Relaxed structures from a DFT study of the reaction (CH3)3CNH2* → (CH3)3CNH* + H* on Mo(110) precovered with 10.7 O per nm²

They can include metastable forms and reference structures, such as a clean host or a free molecule. Learned potentials proposed many of the starting structures, and made any amorphous part.

A slab (Mo64O12), relaxed in rev-vdW-DF2 with the first 32 atoms held:
76
Lattice="10.9074 0 0 -3.6358 10.2836 0 0 0 25" pbc="T T F"
Mo 0 0 6
Mo 2.727 0 6
Mo 5.454 0 6
Mo 8.181 0 6
Mo -0.909 2.571 6
Mo 1.818 2.571 6
Mo 4.545 2.571 6
Mo 7.272 2.571 6
Mo -1.818 5.142 6
Mo 0.909 5.142 6
Mo 3.636 5.142 6
Mo 6.363 5.142 6
Mo -2.727 7.713 6
Mo 0 7.713 6
Mo 2.727 7.713 6
Mo 5.454 7.713 6
Mo 0.909 1.285 8.226
Mo 3.636 1.285 8.226
Mo 6.363 1.285 8.226
Mo 9.089 1.285 8.226
Mo 0 3.856 8.226
Mo 2.727 3.856 8.226
Mo 5.454 3.856 8.226
Mo 8.181 3.856 8.226
Mo -0.909 6.427 8.226
Mo 1.818 6.427 8.226
Mo 4.545 6.427 8.226
Mo 7.272 6.427 8.226
Mo -1.818 8.998 8.226
Mo 0.909 8.998 8.226
Mo 3.636 8.998 8.226
Mo 6.363 8.998 8.226
Mo 7.284 2.585 10.409
Mo 3.657 5.131 10.436
Mo 6.357 5.153 10.438
Mo 5.453 7.737 10.447
Mo 0.006 -0.001 10.459
Mo 1.844 2.52 10.475
Mo 9.998 2.549 10.484
Mo 4.577 2.567 10.467
Mo 0.946 5.082 10.483
Mo 9.089 5.121 10.487
Mo -2.713 7.705 10.476
Mo 0.013 7.656 10.461
Mo 2.77 7.693 10.518
Mo -0.869 10.248 10.481
Mo 1.862 10.257 10.47
Mo 4.542 10.282 10.484
Mo 3.792 1.054 12.648
Mo 6.444 1.499 12.627
Mo 5.464 3.954 12.579
Mo 0.99 1.164 12.732
Mo 9.104 1.398 12.689
Mo 2.782 3.537 12.714
Mo 0.1 3.782 12.724
Mo 8.186 3.961 12.68
Mo 1.992 6.123 12.741
Mo -0.781 6.328 12.732
Mo 7.336 6.513 12.651
Mo 4.736 6.568 12.687
Mo 0.937 8.63 12.667
Mo 6.394 9.099 12.678
Mo -1.758 8.932 12.753
Mo 3.481 9.237 12.911
O 5.487 0.047 13.667
O 3.795 5.024 13.673
O 4.909 8.212 13.815
O 2.391 0.285 13.889
O 10.364 0.44 13.911
O 1.425 2.804 13.932
O 9.498 3.009 13.87
O 0.526 5.386 13.933
O 8.593 5.549 13.88
O 2.312 7.784 13.858
O 7.667 8.085 13.879
O -0.479 7.95 13.95
